transition-state theory on HSE06-D3(BJ)//r²SCAN+rVV10 with a CCSD(T) cluster correction predicts that the reaction B-O-H* + GaMe3 → B-O-GaMe2* + CH4 (next cycle's ligand exchange; following O-H* + BCl3 → O-BCl2* + HCl and then O-BCl2* + H2O → O-BCl(OH)* + HCl and then O-BCl(OH)* + H2O → O-B(OH)2* + HCl; the grafted B is bonded to one O of the surface) on low-cristobalite SiO2(101) carrying 4.9 single (Q³) SiOH groups per 100 Å² (slab area 1.63 nm² per cell) (remark: r2SCAN+rVV10 missed its lab check on barriers) has a decadic logarithm of the unimolecular rate constant (s⁻¹) for reaction of the adsorbed complex at 300 °C of 3.1 and a decadic logarithm of the unimolecular rate constant (s⁻¹) for reaction of the adsorbed complex at 400 °C of 4.6.
transition-state theory on r²SCAN+rVV10 predicts that the reaction N-W(NtBu)2(NMe2)* + N2H4 → N-W(NtBu)2(NHNH2)* + HNMe2 (co-reactant's ligand exchange; following N-H* + W(NtBu)2(NMe2)2 → N-W(NtBu)2(NMe2)* + HNMe2; the grafted W is bonded to one NH of the surface) on β-Si3N4(0001) with 6.0 NH2 and 6.0 NH per nm² (1.50 nm² cell) (remark: this method missed its lab check on barriers) has a decadic logarithm of the unimolecular rate constant (s⁻¹) for reaction of the adsorbed complex at 100 °C of 0.8, a decadic logarithm of the unimolecular rate constant (s⁻¹) for reaction of the adsorbed complex at 200 °C of 3.3, a decadic logarithm of the unimolecular rate constant (s⁻¹) for reaction of the adsorbed complex at 300 °C of 4.9 and a decadic logarithm of the unimolecular rate constant (s⁻¹) for reaction of the adsorbed complex at 400 °C of 6.0.